Computed values

According to r2SCAN+rVV10, BaMgSe2 (Pnma) has a specific heat cv at 298 K of 0.299 J/(g K).

According to HSE06+SOC, hole transport in Rh5TiMg2B2 (P4/mbm, #127) has a thermoelectric power (TEP) at 300 K with doping of 1e+18 per cubic centimetre of -2 μV K⁻¹, a thermoelectric power (TEP) at 300 K with doping of 1e+19 per cubic centimetre of -2 μV K⁻¹, a thermoelectric power (TEP) at 300 K with doping of 1e+20 per cubic centimetre of -3 μV K⁻¹ and a thermoelectric power (TEP) at 300 K with doping of 1e+21 per cubic centimetre of -2 μV K⁻¹.

At the r2SCAN+rVV10 level, In3GaSb4 (P-43m) (at 300 K) shows a median mean free path of heat-carrying phonons of 190 nm, a median phonon group velocity (heat-carrying modes) of 1.9 km/s and a median τph (heat carriers) of 100 ps.

According to r2SCAN+rVV10, ScH2Br (R-3m, #166) (at 300 kelvin) has a phononic part of the thermal conductivity for heat flow along the crystallographic a axis of 9.5 W/m-K, a κL along b of 9.5 W/m-K and a κL along c of 1.7 W/m-K.